Simulation summary

r2SCAN run on HfZrMnCo (space group P4mm) finished: Co 3d electron count per atom (filled states) = 7.8, occupied Co 3d band center relative to the Fermi level = -2.36 eV
r2SCAN run on NiPd9Pt2 (space group P4/mmm) finished: Ni 3d electron count per atom (filled states) = 8.6, occupied Ni 3d band center relative to the Fermi level = -2.05 eV, Pd 4d electron count per atom (filled states) = 9.3, occupied Pd 4d band center relative to the Fermi level = -2.75 eV, Pt 5d electron count per atom (filled states) = 9.0, occupied Pt 5d band center relative to the Fermi level = -2.94 eV
r2SCAN run on In2Rh2Sn (space group P4/mbm, tetragonal) finished: Sn 5s electron count per atom (filled states) = 1.3, occupied Sn 5s band center relative to the Fermi level = -8.00 eV, Sn 5p electron count per atom (filled states) = 2.3, occupied Sn 5p band center relative to the Fermi level = -4.04 eV
r2SCAN run on AlF6Pd (space group P-1, triclinic) finished: Pd 4d electron count per atom (filled states) = 7.9, occupied Pd 4d band center relative to the valence band maximum = -2.82 eV, Al 3p electron count per atom (filled states) = 0.5, occupied Al 3p band center relative to the valence band maximum = -5.07 eV, F 2p electron count per atom (filled states) = 5.6, occupied F 2p band center relative to the valence band maximum = -3.78 eV
r2SCAN+rVV10 run on AsBa3Bi (space group P2_1/c, monoclinic) finished: As 4s electron count per atom (filled states) = 1.8, occupied As 4s band center relative to the valence band maximum = -8.84 eV, As 4p electron count per atom (filled states) = 5.0, occupied As 4p band center relative to the valence band maximum = -0.89 eV
r2SCAN run on Sc3Se (space group I-4, tetragonal) finished: Sc 3d electron count per atom (filled states) = 2.0, occupied Sc 3d band center relative to the Fermi level = -1.18 eV, Se 4p electron count per atom (filled states) = 4.6, occupied Se 4p band center relative to the Fermi level = -5.28 eV
r2SCAN run on Be3BrLi4O12P3 sodalite finished: P 3p electron count per atom (filled states) = 1.1, occupied P 3p band center relative to the valence band maximum = -5.31 eV, O 2p electron count per atom (filled states) = 5.1, occupied O 2p band center relative to the valence band maximum = -2.90 eV, Br 4p electron count per atom (filled states) = 5.7, occupied Br 4p band center relative to the valence band maximum = -0.08 eV
r2SCAN run on Sn3(PO4)2 (tin(II) phosphate) (space group P2_1/c, monoclinic) finished: Sn 5s electron count per atom (filled states) = 1.7, occupied Sn 5s band center relative to the valence band maximum = -3.40 eV, Sn 5p electron count per atom (filled states) = 1.1, occupied Sn 5p band center relative to the valence band maximum = -3.11 eV, P 3p electron count per atom (filled states) = 1.1, occupied P 3p band center relative to the valence band maximum = -5.91 eV
r2SCAN run on HfNiZr (space group Fddd, orthorhombic) finished: Hf 5d electron count per atom (filled states) = 3.1, occupied Hf 5d band center relative to the Fermi level = -1.79 eV, Zr 4d electron count per atom (filled states) = 3.2, occupied Zr 4d band center relative to the Fermi level = -1.61 eV, Ni 3d electron count per atom (filled states) = 8.8, occupied Ni 3d band center relative to the Fermi level = -2.36 eV
r2SCAN+rVV10 run on vacancy-ordered double perovskite rubidium hexachlorotellurate (space group Fm-3m, cubic) finished: Rb 4p electron count per atom (filled states) = 6.0, occupied Rb 4p band center relative to the valence band maximum = -9.57 eV, Te 5s electron count per atom (filled states) = 2.0, occupied Te 5s band center relative to the valence band maximum = -10.54 eV, Te 5p electron count per atom (filled states) = 2.6, Cl 3p electron count per atom (filled states) = 5.5
r2SCAN+rVV10 run on Ba2ZnInN (space group P21/m) finished: Ba 5p electron count per atom (filled states) = 6.0, occupied Ba 5p band center relative to the Fermi level = -13.37 eV, Zn 3d electron count per atom (filled states) = 9.9, occupied Zn 3d band center relative to the Fermi level = -7.18 eV, In 5s electron count per atom (filled states) = 1.7, occupied In 5s band center relative to the Fermi level = -5.09 eV
r2SCAN+U run on BiNiO3 (bismuth nickelate) (space group R3, rhombohedral) finished: O 2p electron count per atom (filled states) = 5.0, occupied O 2p band center relative to the Fermi level = -3.11 eV
r2SCAN run on LaNi2Si (space group Cmcm, orthorhombic) finished: Si 3p electron count per atom (filled states) = 3.0, occupied Si 3p band center relative to the Fermi level = -3.44 eV
r2SCAN run on Au4SnP10 (space group R3m) finished: P 3p electron count per atom (filled states) = 3.5, occupied P 3p band center relative to the Fermi level = -5.09 eV
r2SCAN run on In2PdRu (space group P4/mmm, tetragonal) finished: Ru 4d electron count per atom (filled states) = 7.6, occupied Ru 4d band center relative to the Fermi level = -1.91 eV, Pd 4d electron count per atom (filled states) = 9.4, occupied Pd 4d band center relative to the Fermi level = -3.46 eV, In 5s electron count per atom (filled states) = 0.9, occupied In 5s band center relative to the Fermi level = -6.85 eV
r2SCAN run on AgBa2Ga (space group P2_1/m, monoclinic) finished: Ga 4p electron count per atom (filled states) = 3.3, occupied Ga 4p band center relative to the Fermi level = -1.13 eV
r2SCAN run on Ce3Ga2Ni2 (space group Pbcm, orthorhombic) finished: Ga 4s electron count per atom (filled states) = 1.1, occupied Ga 4s band center relative to the Fermi level = -6.45 eV, Ga 4p electron count per atom (filled states) = 2.2, occupied Ga 4p band center relative to the Fermi level = -1.93 eV
r2SCAN run on Ir4La9O24Rb (space group I4/m, tetragonal) finished: Rb 4p electron count per atom (filled states) = 5.9, occupied Rb 4p band center relative to the valence band maximum = -10.69 eV, La 5d electron count per atom (filled states) = 1.1, occupied La 5d band center relative to the valence band maximum = -3.94 eV, La 4f electron count per atom (filled states) = 0.2, occupied La 4f band center relative to the valence band maximum = -2.88 eV
r2SCAN run on Au10Ge2Sr (space group Fmmm, orthorhombic) finished: Au 5d electron count per atom (filled states) = 9.7, occupied Au 5d band center relative to the Fermi level = -4.41 eV, Ge 4s electron count per atom (filled states) = 1.7, occupied Ge 4s band center relative to the Fermi level = -8.20 eV, Ge 4p electron count per atom (filled states) = 2.9, occupied Ge 4p band center relative to the Fermi level = -4.19 eV
r2SCAN run on GaLaPt (space group P6_3/mmc, hexagonal) finished: La 5d electron count per atom (filled states) = 2.0, occupied La 5d band center relative to the Fermi level = -2.70 eV, La 4f electron count per atom (filled states) = 0.2, occupied La 4f band center relative to the Fermi level = -1.99 eV, Pt 5d electron count per atom (filled states) = 8.9, occupied Pt 5d band center relative to the Fermi level = -3.45 eV
r2SCAN run on InNa2O4Sc (space group P2/m, monoclinic) finished: Sc 3d electron count per atom (filled states) = 1.2, occupied Sc 3d band center relative to the valence band maximum = -2.07 eV, In 5s electron count per atom (filled states) = 0.6, occupied In 5s band center relative to the valence band maximum = -4.39 eV, In 5p electron count per atom (filled states) = 0.7, occupied In 5p band center relative to the valence band maximum = -2.65 eV
r2SCAN run on InPd2Sb (space group P2_1/c, monoclinic) finished: Pd 4d electron count per atom (filled states) = 9.3, occupied Pd 4d band center relative to the Fermi level = -3.51 eV, In 5s electron count per atom (filled states) = 1.2, occupied In 5s band center relative to the Fermi level = -5.74 eV, In 5p electron count per atom (filled states) = 1.9, occupied In 5p band center relative to the Fermi level = -3.36 eV
r2SCAN+rVV10 run on Au2KS4Sb (space group I222, orthorhombic) finished: K 3p electron count per atom (filled states) = 6.0, occupied K 3p band center relative to the valence band maximum = -13.55 eV, Au 5d electron count per atom (filled states) = 9.6, occupied Au 5d band center relative to the valence band maximum = -3.25 eV, Sb 5s electron count per atom (filled states) = 1.4, occupied Sb 5s band center relative to the valence band maximum = -11.21 eV
r2SCAN+rVV10 run on C16H10AgClN4O6 (space group P-1, triclinic) finished: N 2p electron count per atom (filled states) = 3.4, occupied N 2p band center relative to the valence band maximum = -3.87 eV, H 1s electron count per atom (filled states) = 0.6, occupied H 1s band center relative to the valence band maximum = -5.95 eV, Cl 3p electron count per atom (filled states) = 1.4, occupied Cl 3p band center relative to the valence band maximum = -7.87 eV